[r²SCAN] YRhGa5 (space group P4/mmm): bare Drude plasma energy = 5.23 eV, minimum unscreened plasma energy over polarizations = 4.48 eV, lowest bulk plasmon energy = 14.40 eV, solar-weighted absorptance of an optically thick sample = 39 %, T_lum (film thickness 10 nm) = 19 %, hyperbolic bandwidth = 0.00 eV
[r²SCAN] La2Pd3PtGa2 (space group P3m1): bare Drude plasma energy = 4.62 eV, minimum unscreened plasma energy over polarizations = 3.24 eV, lowest bulk plasmon energy = 12.19 eV, plasmonic figure of merit −ε′/ε″ at 633 nm = 0.31, solar-weighted absorptance of an optically thick sample = 40 %, T_lum (film thickness 10 nm) = 44 %
[r²SCAN] LaNiIn4 (space group Pmma): bare Drude plasma energy = 3.16 eV, minimum unscreened plasma energy over polarizations = 2.45 eV, lowest bulk plasmon energy = 11.87 eV, plasmonic figure of merit −ε′/ε″ at 633 nm = 0.34, solar-weighted absorptance of an optically thick sample = 37 %, T_lum (film thickness 10 nm) = 20 %
[r²SCAN] NbWB (space group Cmcm): bare Drude plasma energy = 4.55 eV, minimum unscreened plasma energy over polarizations = 4.40 eV, solar-weighted absorptance of an optically thick sample = 43 %, T_lum (film thickness 10 nm) = 19 %, average imaginary part of the interband relative permittivity (800–2500 nm) = 37
[r²SCAN] Au8Zn2Ga (space group C2/m): bare Drude plasma energy = 6.77 eV, minimum unscreened plasma energy over polarizations = 6.24 eV, plasmonic figure of merit −ε′/ε″ at 633 nm = 1.1, solar-weighted absorptance of an optically thick sample = 24 %, T_lum (film thickness 10 nm) = 29 %, hyperbolic bandwidth = 0.00 eV
[r²SCAN+rVV10] SrPtAuBi2 (space group P21/m): bare Drude plasma energy = 3.53 eV, minimum unscreened plasma energy over polarizations = 2.22 eV, lowest bulk plasmon energy = 11.36 eV, solar-weighted absorptance of an optically thick sample = 44 %, T_lum (film thickness 10 nm) = 28 %, hyperbolic bandwidth = 0.00 eV
[r²SCAN] Mg4In3Sn (space group Pmma): bare Drude plasma energy = 7.19 eV, minimum unscreened plasma energy over polarizations = 6.53 eV, lowest bulk plasmon energy = 11.82 eV, plasmonic figure of merit −ε′/ε″ at 633 nm = 1.2, solar-weighted absorptance of an optically thick sample = 15 %, T_lum (film thickness 10 nm) = 14 %
[r²SCAN] Cu6Zn2Ga (space group C2/m): bare Drude plasma energy = 8.58 eV, minimum unscreened plasma energy over polarizations = 8.25 eV, lowest bulk plasmon energy = 12.79 eV, plasmonic figure of merit −ε′/ε″ at 633 nm = 1.9, solar-weighted absorptance of an optically thick sample = 20 %, T_lum (film thickness 10 nm) = 39 %
[r²SCAN] La8PtCu2 (space group C2/m): bare Drude plasma energy = 2.47 eV, minimum unscreened plasma energy over polarizations = 1.97 eV, lowest bulk plasmon energy = 10.69 eV, plasmonic figure of merit −ε′/ε″ at 633 nm = 0.49, solar-weighted absorptance of an optically thick sample = 34 %, T_lum (film thickness 10 nm) = 23 %
[r²SCAN] NbBe3 (space group R-3m): bare Drude plasma energy = 3.26 eV, minimum unscreened plasma energy over polarizations = 2.81 eV, lowest bulk plasmon energy = 20.16 eV, solar-weighted absorptance of an optically thick sample = 42 %, T_lum (film thickness 10 nm) = 22 %, hyperbolic bandwidth = 0.00 eV
[r²SCAN] Sr2Ca3Ag2 (space group C2/m): bare Drude plasma energy = 3.41 eV, minimum unscreened plasma energy over polarizations = 3.28 eV, lowest bulk plasmon energy = 4.19 eV, width of the transparency window above the plasmon = 0.00 eV, plasmonic figure of merit −ε′/ε″ at 633 nm = 1.7, solar-weighted absorptance of an optically thick sample = 26 %
[r²SCAN] Sc4SiAsS2 (space group P2/m): bare Drude plasma energy = 3.94 eV, minimum unscreened plasma energy over polarizations = 3.88 eV, lowest bulk plasmon energy = 18.03 eV, solar-weighted absorptance of an optically thick sample = 58 %, T_lum (film thickness 10 nm) = 37 %, hyperbolic bandwidth = 0.00 eV